Computed values

Crystal  Space group  System  Method  Remark  Result  experiment
ordered Ni2Ge0.5Si0.5  #31  -  revTPSS  -  magnetic moment 0.00 μB/atom  -
BaLa2Ac2Au4  #71  -  r²SCAN  -  density 9.29 g/cm³; cohesive energy 4.17 eV/atom; states at Fermi level 0.834 per eV per atom  -
MgIn2Te4  #82  -  PBEsol, with faces that a learned potential relaxed and DFT didn't  -  formation energy of a 5 nm particle, from slabs that a learned potential relaxed and DFT didn't -0.286 eV per atom  -
Sc4TcPt11  I4/mmm  -  r²SCAN  -  volume 15.8 Å³/atom  -
AgCu4I5  #82  -  r²SCAN  -  magnetic moment 0.00 μB/atom  -
InAl2N3  P42/mnm  -  HSE06  -  calculated band gap 3.38 eV  -
ZnZr(PO4)2  I-4m2  -  HSE06  -  calculated least direct gap 6.54 eV  -
K47Mg8Hg2I63  C2  -  HSE06  -  calculated band gap 2.09 eV  -
Mg5Sc10HfZrTe21Se3  #156  spin-unpolarized  r2SCAN+rVV10  -  volume 30.7 Å³/atom  -
Cu19O10  #10  -  r2SCAN+U+rVV10  -  lead of parallel spins over the best other order -7 meV per magnetic atom  -
K3TaTe4  Pmn21  -  r2SCAN+rVV10  -  mean surface energy of the equilibrium shape 0.24 J/m²; flatness of the equilibrium shape 1.16  -
Ni4BiSb3  P-6m2  -  r²SCAN  -  formation energy -0.18 eV/atom  -
Nd6O7Se2  P-3m1  -  HSE06  4f levels left out  calculated least direct gap 3.50 eV  -
rhombohedral Bi2Te3  #166  -  r2SCAN+rVV10  -  density 7.59 g/cm³; cohesive energy 2.79 eV/atom  density 7.73 g/cm³ (tetradymite), cohesive energy 2.34 eV per atom (heats of formation)
YZr2O5Cl  #14  -  r2SCAN+rVV10  -  bulk modulus 87 GPa  -
NbCu3Po4  #215  -  r2SCANh  -  magnetic moment 0.00 μB/atom  -
MgCl2·2H2O  #12  -  r2SCAN+rVV10  -  calculated least direct gap 6.09 eV  -
IrS2  Pnma  -  HSE06  -  calculated band gap 1.12 eV  optical gap 0.9 eV (300 K, direct)
LiMgBN2  #119  neutral nitrogen vacancy  r²SCAN  unsure  change of the net moment by a vacancy 0.00 μB  -
MnIrTe4  #164  -  r²SCAN  -  volume 26.1 Å³/atom  -
alpha-Mg3Sb2  -  -  r2SCANh  -  calculated least direct gap 2.16 eV; calculated band gap with spin-orbit coupling 0.83 eV; density 4.03 g/cm³; energy above competing phases 21 meV/atom  band gap 0.82 eV (0 K), density 4.088 g/cm³ (α)
ordered AlSb0.75As0.25  #31  (110)-oriented surface  r2SCAN+rVV10  -  surface energy 0.72 J/m2  -
Mg2Sc2Zr6C3N7  Cmmm  -  LDA  -  bulk modulus 239 GPa  -
Fe3Al2O2N  #119  -  r²SCAN  -  density 4.92 g/cm³; energy above competing phases 296 meV/atom; cohesive energy 5.33 eV/atom; states at Fermi level 0.28 per eV per atom  -